Simulation summary

| Crystal | Space group | Method | Result |
|---|---|---|---|
| Sn2SSe3 | P2/m, no. 10 | SevenNet-0+D3(BJ) (machine-learned potential) | G_VRH 14.73 GPa; Young's modulus (Voigt–Reuss–Hill average) 38.88 GPa; Voigt-Reuss-Hill Poisson ratio ν_VRH 0.320 |
| Mn3Fe3Co2 | P-4m2, no. 115 | MACE-MPA-0 (machine-learned potential) | G_VRH 78.02 GPa; Young's modulus (Voigt–Reuss–Hill average) 196.5 GPa; elastic stiffness coefficient c11 281.9 GPa; elastic stiffness coefficient c12 3.80 GPa; elastic stiffness coefficient c13 119.4 GPa; elastic stiffness coefficient c33 176.2 GPa |
| Ba2HfZrO6 | P4/mmm, no. 123 | PBEsol | G_VRH 104.0 GPa; Young's modulus (Voigt–Reuss–Hill average) 258.7 GPa; elastic stiffness coefficient c11 301.8 GPa; elastic stiffness coefficient c12 117.9 GPa; elastic stiffness coefficient c13 84.45 GPa; elastic stiffness coefficient c33 335.4 GPa |
| Y2SeTe2 | Amm2, no. 38 | PET-OMat-S (machine-learned potential) | G_VRH 13.74 GPa; Young's modulus (Voigt–Reuss–Hill average) 37.34 GPa; Voigt-Reuss-Hill Poisson ratio ν_VRH 0.358; polycrystalline longitudinal sound velocity 3.640 km/s; transverse acoustic velocity vT in polycrystalline form 1.710 km/s; Debye temperature from elastic wave velocities 173.2 K |